Computed values

MnIn2F4 (I4/mmm) was studied in r2SCAN+U, where its in-plane (ab) hole effective mass equals 12 mₑ and its hole effective mass along the c axis equals 2.4 mₑ.

Within DFT-r2SCAN, ZrSc2YO (P4/mmm, #123) is found to have a shortest Sc–O distance of 2.24 Å, a shortest Y–O distance of 2.50 Å and a shortest Y–Zr distance of 3.16 Å.